{"compound": "4H-silicon carbide", "space_group": "P6_3mc, No. 186", "system": "vanadium dopant on a Si site adjacent to a B dopant on a Si site, most favourable atomic arrangement for each defect charge", "method": "r2SCAN", "remark": "not checked against measurements", "defect relaxation volume for q = 0 [Å^3]": -4.4, "formation energy sensitivity to equibiaxial tensile strain in the (001) plane for the defect with charge 0, ∂E_form/∂ε [meV/%]": 98, "lowest slope of formation energy vs. tensile strain among defect orientations, uniaxial stress along [100], charge 0 [meV/%]": 33, "rate of change of the formation energy with uniaxial-stress tensile strain along [100], q = 0, highest value over orientations [meV/%]": 42}
{"compound": "β-Si3N4(0001) surface terminated with 6.0 OH and 6.0 NH per nm²", "system": "gain peak (mostly the symmetric C-H stretch of CH3 bonded to Si) in the infrared difference spectrum (after less before, reacting groups only, field normal to the surface, 20 cm-1 line width) of the step O-H* + SiMe3(NMe2) → O-SiMe3* + HNMe2, 1.5 nm² per periodic cell", "method": "r2SCAN+rVV10", "remark": "not checked against measurements; the product may have lower forms", "increase in infrared intensity per cell (equivalent single line of the same height) [km/mol]": 2.2}
{"compound": "A-lanthanum oxide", "system": "O_i-H_i associate, q = -1, on a 6-fold coordinated O site, C2h", "method": "PBEsol at r2SCAN's lattice", "remark": "the structure may be metastable in r2SCAN", "average H–O bond length (2 bonds of the defect H, 70-site supercell, single k-point) [Å]": 1.172, "H···O separation between the defect's hydrogen atom and the nearest acceptor it points towards in the 70-site cell with a single k-point [Å]": 1.172, "smallest bond length r(O–H) at the defect centre (70-site cell, one-point Brillouin-zone sampling) [Å]": 1.171}
{"compound": "the aqueous cleavage of the Si-O bond of Si(OSiH3)(OH)2-OH (a cluster model of SiO2) by water (helped by H3PO4)", "system": "3 further explicit waters, etchant at 1 mol/L, associative path", "method": "ωB97M-V/C-PCM//B3LYP-D4", "remark": "this method missed its lab check; the change with temperature is unreliable", "log10(k_Eyring/s⁻¹) per bond at 80 °C with 1 mol/L etchant": -2.1, "log10(k_Eyring/s⁻¹) per bond at 160 °C with 1 mol/L etchant": -1.4}
{"compound": "BH3 adsorbed on Mo(110) already carrying 10.7 O adatoms per square nanometre", "system": "slab cell with a surface area of 1.12 nm²", "method": "rev-vdW-DF2", "remark": "this method missed its lab check on clean surfaces; the layer rearranges into a higher form than its reference, and a lower one may exist; the layer has a lower arrangement that the search missed", "adsorption energy penalty vs. the clean surface (positive = weaker binding) [eV]": 0.75}
{"compound": "InGaZnO4 in a low-density amorphous state at 5.24 g/cm³", "system": "O atom (bonded to 2 In and 1 Zn; 3.86 Å from the defect) at an O vacancy (charge +2; the missing O was bonded to 1 In, 1 Ga and 1 Zn; nearest metals Ga at 2.4 Å, In at 2.5 Å, Zn at 2.6 Å, Ga at 2.8 Å and Zn at 3.3 Å)", "method": "HSE06 on r2SCAN geometries", "remark": "such values missed their lab check; a learned potential made the glass", "¹⁷O quadrupole coupling C_Q (eQV_zz/h) [MHz]": 6.05}
{"compound": "a-In–Ga–Zn–O with cation ratio In:Ga:Zn = 2:1:3", "system": "Zn atom (bonded to 4 O at 1.91 to 2.24 Å), defect-free, melt-quenched sample 7", "method": "r2SCAN with semicore states", "remark": "such values missed their lab check; a learned potential made the glass", "nuclear quadrupole coupling constant C_Q of ⁶⁷Zn [MHz]": 33.9}
{"compound": "IrSi (iridium monosilicide)", "space_group": "Pnma, No. 62", "system": "Y diffusing by the vacancy mechanism, Ir sublattice, paired with V_Ir, lattice parameters b < a < c, rich limits at the elemental references or the onset of spontaneous vacancy formation, other compounds not considered", "method": "RPBE on r2SCAN geometries", "remark": "the same calculation in r2SCAN missed its lab check; the whole cell distorts, so it may depend on the cell's size; an upper bound; diffusion in real samples may be far faster", "activation energy of diffusion with equilibrium vacancies, Ir-rich [eV]": 3.21, "activation energy of diffusion with equilibrium vacancies, Si-rich [eV]": 1.88}